Computed values

Task: estimate the transition-state theory on r2SCAN+rVV10 result for one triplet O2 molecule in non-crystalline HfO2 (at one cell's bottleneck, in a ring of 4 Hf and 4 O atoms, centred 1.64 Å from the nearest atom of the undisturbed glass, closest contact O to O 2.11 Å) (remark: not checked against measurements; a learned potential made the glass; bonds of the glass change; the search can miss sites where the gas takes an electron or reacts; for the intact gas, which may also react with the glass; the gas is partly an ion, which semilocal DFT favours; some of the gas's spin passes to the glass; a lower path may be missing; uncertain by an order of magnitude or more; a real film may be far more permeable).
Answer: log10 of the permeability in mol/(m s Pa) (that cell's, dilute gas, 25 °C) -66.3, log10 of the permeability in mol/(m s Pa) (that cell's, dilute gas, 200 °C) -47.6 and log10 of the permeability in mol/(m s Pa) (that cell's, dilute gas, 400 °C) -38.0

Task: estimate the r2SCAN on HSE06 geometries result for the (P_Si–Sn_Si) defect complex in low quartz (SiO2) (charge 0, spin 1/2, about C1 symmetry, nucleus: O with 1 Si at 1.60 Å and 1 Sn at 2.02 Å, 2.02 Å from the atom with the most spin) (remark: in a test radical the isotropic part was over 25% off the all-electron value).
Answer: isotropic ¹⁷O hyperfine coupling a -96.8 MHz and axial ¹⁷O hyperfine coupling b (A∥ = a + 2b) -31.5 MHz